Simulation summary

monoclinic hafnium(IV) oxide, nearest-neighbor N_O–Si_Hf pair | HSE06 (remark: some electrons of N_O–Si_Hf(-3) may be the host's own) | total magnetic moment in charge state -3: 0 μB